{"formula": "gaseous Se(OEt)2", "case": "name: diethoxoselenium", "xc": "ωB97X-D3(BJ)", "Se-O distance (center to ligand) [Å]": 1.773, "O-Se-O angle [degrees]": 100}
{"formula": "gaseous SeO2Cl2", "case": "name: dichlorodioxoselenium", "xc": "ωB97X-D3(BJ)", "Se-O distance (center to ligand) [Å]": 1.582, "Se-Cl distance (center to ligand) [Å]": 2.130, "Cl-Se-Cl angle [degrees]": 99, "Cl-Se-O angle [degrees]": 108, "O-Se-O angle [degrees]": 123}